MgO (Fm-3m), N on O's site next to interstitial H, in its lowest form at each charge | DD-r2SCAN (remark: not checked against measurements) | defect relaxation volume for q = 0: 5.2 Å³ | strain derivative of the formation energy in charge state 0 under tensile biaxial strain in the (001) plane: -82 meV/% | strain derivative of the defect formation energy for uniaxial stress along [110] (tensile strain positive), charge state 0, minimum over defect orientations: -57 meV/% | rate of change of the formation energy with uniaxial-stress tensile strain along [110], q = 0, highest value over orientations: -20 meV/%
C54 TiSi2 (Fddd), Zr on Ti's site | r²SCAN (remark: not checked against measurements) | Ω$_{rel}$: 8.4 Å³ | biaxial strain coefficient of the formation energy, (001) plane, tensile strain positive: -125 meV/% | slope of defect formation energy vs. axial tensile strain, uniaxial stress in the [100] direction: -63 meV/%
monoclinic HfO2 (P21/c), interstitial Na, in the lowest form on its migration path | HSE06 (remark: a rival form or path lies close; not checked against measurements) | ΔV$_{rel}$ (q = +1, E$_{F}$ = E$_{V}$): 7.5 Å³ | charge-state +1 relaxation volume, Fermi level pinned to the conduction band edge: 7.6 Å³
B20 CoSi, Ta-on-Co substitution (TaCo) | RPBE (remark: not checked against measurements) | Ω$_{rel}$: 13.9 Å³ | local moment of the impurity atom: 0.0 Bohr magnetons | difference in total spin moment between the defective and perfect supercells, M(defect) − M(perfect): 0.0 Bohr magnetons | biaxial strain coefficient of the formation energy, (001) plane, tensile strain positive: -218 meV/% | slope of defect formation energy vs. axial tensile strain, uniaxial stress in the [100] direction: -78 meV/%
cubic AuAl$_{2}$ (Fm$\bar{3}$m, #225), off-center substitutional O at the Al site | r²SCAN (remark: a host atom left its site as it relaxed) | Ω$_{rel}$ (supercell size: 192 sites): 5.9 Å³ | nearest defect atom–Al distance: 1.78 angstrom | off-center displacement of the O defect atom: 1.47 angstrom | Bader charge on the O point-defect atom: -1.56 e
anatase (TiO$_{2}$), Al-on-Ti substitution neighboring a N-on-O substitution (AlTi–NO), in its lowest form at each charge | DD-r2SCAN (remark: not checked against measurements) | ΔV$_{rel}$ (q = +1, E$_{F}$ = E$_{V}$): 8.8 Å³ | charge-state +1 relaxation volume, Fermi level pinned to the conduction band edge: 8.5 Å³
hexagonal La2O3 (P-3m1), Ti on La's site, in its lowest form at each charge | r²SCAN (remark: not checked against measurements) | defect relaxation volume for q = 0: -4.1 Å³
rock-salt TaC (Fm$\bar{3}$m, #225), Al-on-Ta substitution (AlTa) | RPBE (remark: not checked against measurements) | Ω$_{rel}$: -2.6 Å³ | biaxial strain coefficient of the formation energy, (001) plane, tensile strain positive: 83 meV/% | slope of defect formation energy vs. axial tensile strain, uniaxial stress in the [100] direction: 35 meV/%
tetragonal HfSiO$_{4}$ (I4$_{1}$/amd, #141), Ti interstitial defect (Ti$_{\mathrm{i}}$), in the lowest form on its migration path | PBEsol (remark: not checked against measurements) | ΔV$_{rel}$ (q = +2, E$_{F}$ = E$_{V}$): 11.0 Å³ | charge-state +2 relaxation volume, Fermi level pinned to the conduction band edge: 18.3 Å³
tetragonal GeO$_{2}$, Mn-on-Ge substitution (MnGe), in its lowest form at each charge | DD-r2SCAN (remark: not checked against measurements) | defect relaxation volume for q = 0: -0.1 Å³
Si, Ir interstitial defect (Ir$_{\mathrm{i}}$), in its lowest form at each charge | DD-r2SCAN | ΔV$_{rel}$ (q = -1, E$_{F}$ = E$_{V}$): 8.2 Å³ | charge-state -1 relaxation volume, Fermi level pinned to the conduction band edge: 10.9 Å³ | biaxial strain coefficient of the formation energy ((001) plane, tensile strain positive) in charge state -1, Fermi energy at the valence-band maximum: -64 meV/% | formation energy change per unit tensile strain under [110] uniaxial stress, q = -1, E$_{F}$ at the valence band maximum: -30 meV/%
zinc-blende BN, vacancy on the N sublattice (VN), in its lowest form at each charge | HSE06 (remark: not checked against measurements) | ΔV$_{rel}$ (q = +1, E$_{F}$ = E$_{V}$): -0.8 Å³ | charge-state +1 relaxation volume, Fermi level pinned to the conduction band edge: -0.3 Å³ | biaxial strain coefficient of the formation energy ((001) plane, tensile strain positive) in charge state +1, Fermi energy at the valence-band maximum: 33 meV/% | formation energy change per unit tensile strain under [110] uniaxial stress, q = +1, E$_{F}$ at the valence band maximum: 17 meV/%
monoclinic ZrO2 (P21/c), Hf on Zr's site, in its lowest form at each charge | DD-r2SCAN (remark: not checked against measurements) | defect relaxation volume for q = 0: -0.7 Å³ | strain derivative of the formation energy in charge state 0 under tensile biaxial strain in the (001) plane: 12 meV/% | dE_f/dε (uniaxial stress ∥ [100], tensile ε > 0, q = 0): 3 meV/%
beta-Si$_{3}$N$_{4}$, Ta-on-Si substitution (TaSi), in its lowest form at each charge | r²SCAN (remark: not checked against measurements) | ΔV$_{rel}$ (q = +1, E$_{F}$ = E$_{V}$): 9.3 Å³ | charge-state +1 relaxation volume, Fermi level pinned to the conduction band edge: 11.6 Å³ | biaxial strain coefficient of the formation energy ((001) plane, tensile strain positive) in charge state +1, Fermi energy at the valence-band maximum: -190 meV/% | rate of change of the formation energy with uniaxial-stress tensile strain along [100], q = +1, Fermi energy at the valence band edge, lowest value over orientations: -94 meV/% | max. dE_f/dε over orientations (uniaxial stress ∥ [100], tensile ε > 0, q = +1, E$_{F}$ = E$_{VBM}$): -27 meV/%
GaN, Ag-on-Ga substitution (AgGa), in its lowest form at each charge | DD-r2SCAN (remark: not checked against measurements) | ΔV$_{rel}$ (q = -1, E$_{F}$ = E$_{V}$): 8.1 Å³ | charge-state -1 relaxation volume, Fermi level pinned to the conduction band edge: 2.0 Å³ | biaxial strain coefficient of the formation energy ((001) plane, tensile strain positive) in charge state -1, Fermi energy at the valence-band maximum: -187 meV/% | formation energy change per unit tensile strain under [100] uniaxial stress, q = -1, E$_{F}$ at the valence band maximum: -63 meV/%
fluorite-type CoSi2 (Fm-3m), vacancy of Co | PBEsol (remark: not checked against measurements) | Ω$_{rel}$: -4.4 Å³ | biaxial strain coefficient of the formation energy, (001) plane, tensile strain positive: 41 meV/% | slope of defect formation energy vs. axial tensile strain, uniaxial stress in the [100] direction: 13 meV/%
tetragonal rutile SnO$_{2}$, Al-on-Sn substitution neighboring a F-on-O substitution (AlSn–FO), in its lowest form at each charge | HSEsol (remark: not checked against measurements) | ΔV$_{rel}$ (q = +1, E$_{F}$ = E$_{V}$): -6.0 Å³ | charge-state +1 relaxation volume, Fermi level pinned to the conduction band edge: 2.5 Å³
PdAl (P213), interstitial Al | r²SCAN (remark: another form has nearly the same energy) | Ω$_{rel}$ (supercell size: 216 sites): 22.5 Å³ | nearest defect atom–Al distance: 2.37 angstrom
cubic In$_{2}$O$_{3}$, Hg-on-In substitution (HgIn), in its lowest form at each charge | HSE06 (remark: not checked against measurements) | ΔV$_{rel}$ (q = +1, E$_{F}$ = E$_{V}$): 3.8 Å³ | charge-state +1 relaxation volume, Fermi level pinned to the conduction band edge: 9.7 Å³ | lowest (most negative or least positive) strain derivative of the formation energy among defect orientations, (001) biaxial tension, charge state +1, Fermi level at the valence band maximum: -62 meV/% | maximum dE_f/dε over defect orientations for biaxial tensile strain in the (001) plane, q = +1, E$_{F}$ at the VBM: -29 meV/% | rate of change of the formation energy with uniaxial-stress tensile strain along [110], q = +1, Fermi energy at the valence band edge, lowest value over orientations: -80 meV/% | max. dE_f/dε over orientations (uniaxial stress ∥ [110], tensile ε > 0, q = +1, E$_{F}$ = E$_{VBM}$): 61 meV/%
alpha-quartz SiO$_{2}$, Sb-on-Si substitution (SbSi), in its lowest form at each charge | r²SCAN (remark: not checked against measurements) | defect relaxation volume for q = 0: 15.9 Å³
monoclinic ordered Hf$_{0.5}$Zr$_{0.5}$O$_{2}$ (Pc, #7), Ga-on-Hf substitution neighboring a vacancy on the O sublattice (GaHf–VO), an ordered alloy, in its lowest form at each charge | HSE06 (remark: not checked against measurements) | ΔV$_{rel}$ (q = +2, E$_{F}$ = E$_{V}$): -2.4 Å³ | charge-state +2 relaxation volume, Fermi level pinned to the conduction band edge: 1.0 Å³
hexagonal Zr$_{4}$Al$_{3}$ (P6/mmm, #191), vacancy on the Al sublattice (VAl) | r²SCAN | Ω$_{rel}$ (supercell size: 112 sites): -3.1 Å³
GaAs, H interstitial defect (H$_{\mathrm{i}}$), in the lowest form on its migration path | HSE06 (remark: the same calculation in r2SCAN missed its lab check) | ΔV$_{rel}$ (q = +1, E$_{F}$ = E$_{V}$): 13.1 Å³ | charge-state +1 relaxation volume, Fermi level pinned to the conduction band edge: 32.0 Å³
β-SiC, Al interstitial defect (Al$_{\mathrm{i}}$), in the lowest form on its migration path | HSE06 (remark: not checked against measurements) | ΔV$_{rel}$ (q = +3, E$_{F}$ = E$_{V}$): 10.9 Å³ | charge-state +3 relaxation volume, Fermi level pinned to the conduction band edge: 9.7 Å³
C-type Y$_{2}$O$_{3}$, Al-on-Y substitution (AlY), in its lowest form at each charge | r²SCAN (remark: not checked against measurements) | ΔV$_{rel}$ (q = +1, E$_{F}$ = E$_{V}$): -11.7 Å³ | charge-state +1 relaxation volume, Fermi level pinned to the conduction band edge: -7.4 Å³
diamond (C), substitutional Al neighboring substitutional As (AlC–AsC), in its lowest form at each charge | DD-r2SCAN (remark: the pair may not be bound) | defect relaxation volume for q = 0: 20.1 Å³ | strain derivative of the formation energy in charge state 0 under tensile biaxial strain in the (001) plane: -1050 meV/% | strain derivative of the defect formation energy for uniaxial stress along [110] (tensile strain positive), charge state 0, minimum over defect orientations: -582 meV/% | rate of change of the formation energy with uniaxial-stress tensile strain along [110], q = 0, highest value over orientations: -457 meV/%
zinc-blende Si$_{0.5}$Ge$_{0.5}$ (F$\bar{4}$3m, #216), B-on-Ge substitution neighboring a P-on-Ge substitution (BGe–PGe), an ordered alloy, in its lowest form at each charge | r²SCAN (remark: not checked against measurements) | defect relaxation volume for q = 0: -27.2 Å³ | lowest (most negative or least positive) strain derivative of the formation energy among defect orientations, (001) biaxial tension, q = 0: 185 meV/% | upper bound over defect orientations of the formation energy change per unit tensile biaxial strain in the (001) plane, defect charge 0: 188 meV/% | strain derivative of the defect formation energy for uniaxial stress along [110] (tensile strain positive), charge state 0, minimum over defect orientations: 88 meV/% | rate of change of the formation energy with uniaxial-stress tensile strain along [110], q = 0, highest value over orientations: 91 meV/%
wurtzite AlN (P63mc), interstitial N, in its lowest form at each charge | DD-r2SCAN (remark: not checked against measurements) | ΔV$_{rel}$ (q = +1, E$_{F}$ = E$_{V}$): 11.5 Å³ | charge-state +1 relaxation volume, Fermi level pinned to the conduction band edge: 18.5 Å³ | biaxial strain coefficient of the formation energy ((001) plane, tensile strain positive) in charge state +1, Fermi energy at the valence-band maximum: -145 meV/% | rate of change of the formation energy with uniaxial-stress tensile strain along [100], q = +1, Fermi energy at the valence band edge, lowest value over orientations: -75 meV/% | max. dE_f/dε over orientations (uniaxial stress ∥ [100], tensile ε > 0, q = +1, E$_{F}$ = E$_{VBM}$): -5 meV/%
Ge, substitutional C neighboring a H interstitial defect (C$_{\mathrm{Ge}}$–H$_{\mathrm{i}}$), in its lowest form at each charge | HSE06 | ΔV$_{rel}$ (q = -1, E$_{F}$ = E$_{V}$): -15.8 Å³ | charge-state -1 relaxation volume, Fermi level pinned to the conduction band edge: -24.0 Å³ | biaxial strain coefficient of the formation energy ((001) plane, tensile strain positive) in charge state -1, Fermi energy at the valence-band maximum: 93 meV/% | rate of change of the formation energy with uniaxial-stress tensile strain along [110], q = -1, Fermi energy at the valence band edge, lowest value over orientations: -6 meV/% | max. dE_f/dε over orientations (uniaxial stress ∥ [110], tensile ε > 0, q = -1, E$_{F}$ = E$_{VBM}$): 97 meV/%
cubic PtAl$_{2}$ (Fm$\bar{3}$m, #225), Cl interstitial defect (Cl$_{\mathrm{i}}$), another low site, Cl next to 2 Al and 2 Pt, host Al displaced off the lattice sites, 1.57 Å from the nearest ideal Al site | r²SCAN (remark: rough, from a coarse k-mesh) | Ω$_{rel}$: 24.2 Å³
Ta (Im-3m), O trapped at a vacancy, O next to 5 Ta | r²SCAN (remark: rough, from a coarse k-mesh) | Ω$_{rel}$: -4.3 Å³
MnP-type NiSi, Ga-on-Si substitution (GaSi) | RPBE (remark: not checked against measurements) | Ω$_{rel}$: 3.0 Å³ | biaxial strain coefficient of the formation energy, (001) plane, tensile strain positive: -13 meV/% | slope of defect formation energy vs. axial tensile strain, uniaxial stress in the [100] direction: -18 meV/%